* amorphous In-Ga oxide (In:Ga = 1:2), O atom (neighbours Ga at 1.86 Å (which has 5 O), In at 2.01 Å (5 O), In at 2.21 Å (5 O)), defect-free, quenched sample 2, 1 eV broadening, energy scale calibrated to ZnO's measured peak: r2SCAN with half a core hole (remark: not checked against measurements; a learned potential made the glass) peak absorption cross section at the oxygen K edge (1st peak out of 4) 0.63 Mb, σ_peak (O K-edge, 2nd of 4 peaks) 1.03 Mb, O K-edge absorption cross section at the 3rd of 4 peaks 0.85 Mb, σ_abs at the 4th of 4 O K-edge maxima 0.74 Mb
* a-InGaZnO₄ obtained at a quenching rate of 3 K ps⁻¹, O atom (neighbours In at 2.03 Å (which has 5 O), In at 2.13 Å (5 O), In at 2.20 Å (6 O); 2.76 Å from the defect) at an O vacancy (charge +2; the missing O was bonded to 1 In and 1 Ga; nearest metals In at 2.3 Å, Zn at 2.9 Å, Ga at 3.1 Å, In at 3.2 Å and In at 3.3 Å), 1 eV broadening, energy scale calibrated to ZnO's measured peak: r2SCAN with half a core hole (remark: not checked against measurements; a learned potential made the glass; includes a lasting rearrangement of the glass) peak absorption cross section at the oxygen K edge (1st peak out of 4) 0.94 Mb, σ_peak (O K-edge, 2nd of 4 peaks) 0.74 Mb, O K-edge absorption cross section at the 3rd of 4 peaks 0.92 Mb, σ_abs at the 4th of 4 O K-edge maxima 0.44 Mb
* amorphous gallium zinc oxide with an atomic Ga:Zn ratio of 1:1, O atom (neighbours Ga at 1.81 Å (which has 4 O), Zn at 1.90 Å (4 O), Zn at 1.98 Å (4 O)), defect-free, quenched sample 5, 1 eV broadening, energy scale calibrated to ZnO's measured peak: LAK with a full core hole on r2SCAN geometries (remark: not checked against measurements; a learned potential made the glass) absorption cross-section at the only O K-edge peak 1.10 Mb
* amorphous indium gallium oxide with an atomic In:Ga ratio of 1:5, O atom (neighbours Ga at 1.86 Å (which has 4 O), Ga at 1.93 Å (4 O), Ga at 1.94 Å (4 O); 2.1 Å from the defect) at an O vacancy (charge +2; the missing O was bonded to 3 Ga; nearest metals Ga at 2.0 Å, Ga at 2.2 Å, Ga at 2.3 Å, Ga at 3.2 Å and Ga at 3.9 Å), 1 eV broadening, energy scale calibrated to ZnO's measured peak: r2SCAN with half a core hole (remark: not checked against measurements; a learned potential made the glass) peak absorption cross section at the oxygen K edge (1st peak out of 2) 1.08 Mb, σ_peak (O K-edge, 2nd of 2 peaks) 0.47 Mb
* amorphous multicomponent oxide with In, Ga and Zn cations in a mole ratio of 5:1:6, O atom (neighbours Zn at 1.85 Å (which has 3 O), Ga at 1.85 Å (4 O), Zn at 2.00 Å (4 O), Zn at 2.40 Å (4 O); 3.93 Å from the defect) at an O vacancy (charge +2; the missing O was bonded to 1 In and 3 Zn; nearest metals Zn at 2.2 Å, In at 2.3 Å, Zn at 2.3 Å, Zn at 2.9 Å and Zn at 3.7 Å), 1 eV broadening, energy scale calibrated to ZnO's measured peak: r2SCAN with half a core hole (remark: not checked against measurements; a learned potential made the glass; includes a lasting rearrangement of the glass) peak absorption cross section at the oxygen K edge (1st peak out of 3) 1.20 Mb, σ_peak (O K-edge, 2nd of 3 peaks) 1.18 Mb, O K-edge absorption cross section at the 3rd of 3 peaks 0.52 Mb
* amorphous multicomponent oxide with In, Ga and Zn cations in a mole ratio of 3:1:1, O atom (neighbours Ga at 1.85 Å (which has 4 O), In at 2.08 Å (6 O), In at 2.14 Å (5 O), In at 2.59 Å (5 O)), defect-free, quenched sample 8, 1 eV broadening, energy scale calibrated to ZnO's measured peak: r2SCAN with half a core hole (remark: not checked against measurements; a learned potential made the glass) peak absorption cross section at the oxygen K edge (1st peak out of 2) 1.06 Mb, σ_peak (O K-edge, 2nd of 2 peaks) 1.08 Mb
* amorphous multicomponent oxide with In, Ga and Zn cations in a mole ratio of 2:1:3, O atom (neighbours Zn at 2.06 Å (which has 6 O), In at 2.10 Å (5 O), Zn at 2.11 Å (5 O), In at 2.37 Å (6 O)), defect-free, quenched sample 2, 1 eV broadening, energy scale calibrated to ZnO's measured peak: LAK with a full core hole on r2SCAN geometries (remark: not checked against measurements; a learned potential made the glass) peak absorption cross section at the oxygen K edge (1st peak out of 2) 0.89 Mb, σ_peak (O K-edge, 2nd of 2 peaks) 0.63 Mb
* amorphous multicomponent oxide with In, Ga and Zn cations in a mole ratio of 1:3:2, O atom (of a hydroxyl; neighbours Ga at 1.91 Å (which has 5 O), Zn at 2.07 Å (5 O); H at 0.971 Å; 0.97 Å from the defect) at interstitial H (charge +1; as a hydroxyl; nearest metals Ga at 2.3 Å, Ga at 2.4 Å, Zn at 2.5 Å, Zn at 2.9 Å and Ga at 3.1 Å), 1 eV broadening, energy scale calibrated to ZnO's measured peak: LAK with a full core hole on r2SCAN geometries (remark: not checked against measurements; a learned potential made the glass; includes a lasting rearrangement of the glass) peak absorption cross section at the oxygen K edge (1st peak out of 3) 1.57 Mb, σ_peak (O K-edge, 2nd of 3 peaks) 0.80 Mb, O K-edge absorption cross section at the 3rd of 3 peaks 0.79 Mb
* amorphous In-Zn oxide (In:Zn = 1:3), mean spectrum of 8 random O atoms, defect-free, quenched sample 7, 1 eV broadening, energy scale calibrated to ZnO's measured peak: r2SCAN with a full core hole (remark: not checked against measurements; a learned potential made the glass) absorption cross-section at the only O K-edge peak 0.95 Mb
* amorphous multicomponent oxide with In, Ga and Zn cations in a mole ratio of 4:1:1, O atom (of a hydroxyl; neighbours Ga at 1.92 Å (which has 5 O), In at 2.08 Å (5 O); H at 0.980 Å; 0.98 Å from the defect) at interstitial H (charge +1; as a hydroxyl; nearest metals Zn at 2.3 Å, Ga at 2.5 Å, In at 2.6 Å, In at 3.4 Å and In at 3.4 Å), 1 eV broadening, energy scale calibrated to ZnO's measured peak: r2SCAN with a full core hole (remark: not checked against measurements; a learned potential made the glass; includes a lasting rearrangement of the glass) absorption cross-section at the only O K-edge peak 1.20 Mb
* amorphous indium gallium oxide with an atomic In:Ga ratio of 2:1, O atom (neighbours In at 2.03 Å (which has 4 O), In at 2.04 Å (4 O), In at 2.12 Å (6 O); 1.82 Å from the defect) at an O vacancy (charge +2; the missing O was bonded to 3 In and 1 Ga; nearest metals In at 2.3 Å, Ga at 2.4 Å, In at 2.5 Å, In at 3.2 Å and Ga at 3.5 Å), 1 eV broadening, energy scale calibrated to ZnO's measured peak: r2SCAN with a full core hole (remark: not checked against measurements; a learned potential made the glass) peak absorption cross section at the oxygen K edge (1st peak out of 3) 1.15 Mb, σ_peak (O K-edge, 2nd of 3 peaks) 0.69 Mb, O K-edge absorption cross section at the 3rd of 3 peaks 0.40 Mb
* amorphous gallium zinc oxide with an atomic Ga:Zn ratio of 1:2, O atom (neighbours Ga at 1.83 Å (which has 4 O), Zn at 1.90 Å (4 O), Zn at 1.96 Å (5 O)), defect-free, quenched sample 3, 1 eV broadening, energy scale calibrated to ZnO's measured peak: LAK with a full core hole on r2SCAN geometries (remark: not checked against measurements; a learned potential made the glass) peak absorption cross section at the oxygen K edge (1st peak out of 3) 1.17 Mb, σ_peak (O K-edge, 2nd of 3 peaks) 0.51 Mb, O K-edge absorption cross section at the 3rd of 3 peaks 0.41 Mb
* amorphous indium zinc oxide with an atomic In:Zn ratio of 5:1, O atom (neighbours Zn at 2.08 Å (which has 4 O), In at 2.18 Å (5 O), In at 2.20 Å (6 O), In at 2.35 Å (6 O)), defect-free, quenched sample 2, 1 eV broadening, energy scale calibrated to ZnO's measured peak: r2SCAN with half a core hole (remark: not checked against measurements; a learned potential made the glass) peak absorption cross section at the oxygen K edge (1st peak out of 2) 0.89 Mb, σ_peak (O K-edge, 2nd of 2 peaks) 1.29 Mb
* amorphous gallium zinc oxide with an atomic Ga:Zn ratio of 1:5, O atom (neighbours Zn at 1.96 Å (which has 4 O), Zn at 1.97 Å (4 O), Zn at 2.04 Å (4 O), Zn at 2.05 Å (4 O)), defect-free, quenched sample 6, 1 eV broadening, energy scale calibrated to ZnO's measured peak: LAK with a full core hole on r2SCAN geometries (remark: not checked against measurements; a learned potential made the glass) peak absorption cross section at the oxygen K edge (1st peak out of 4) 1.14 Mb, σ_peak (O K-edge, 2nd of 4 peaks) 1.14 Mb, O K-edge absorption cross section at the 3rd of 4 peaks 0.44 Mb, σ_abs at the 4th of 4 O K-edge maxima 0.54 Mb
* amorphous gallium zinc oxide with an atomic Ga:Zn ratio of 2:1, O atom (neighbours Ga at 1.83 Å (which has 4 O), Ga at 1.89 Å (4 O), Ga at 1.91 Å (5 O)), defect-free, quenched sample 7, 1 eV broadening, energy scale calibrated to ZnO's measured peak: r2SCAN with half a core hole (remark: not checked against measurements; a learned potential made the glass) peak absorption cross section at the oxygen K edge (1st peak out of 2) 1.30 Mb, σ_peak (O K-edge, 2nd of 2 peaks) 1.00 Mb
* amorphous multicomponent oxide with In, Ga and Zn cations in a mole ratio of 3:2:1, O atom (of a hydroxyl; neighbours Ga at 1.86 Å (which has 4 O), In at 2.19 Å (6 O); H at 0.995 Å; 1.0 Å from the defect) at interstitial H (charge +1; as a hydroxyl; nearest metals Ga at 2.5 Å, In at 2.7 Å, Zn at 2.8 Å, Ga at 3.1 Å and In at 3.1 Å), 1 eV broadening, energy scale calibrated to ZnO's measured peak: r2SCAN with half a core hole (remark: not checked against measurements; a learned potential made the glass; includes a lasting rearrangement of the glass) peak absorption cross section at the oxygen K edge (1st peak out of 3) 0.98 Mb, σ_peak (O K-edge, 2nd of 3 peaks) 1.28 Mb, O K-edge absorption cross section at the 3rd of 3 peaks 1.08 Mb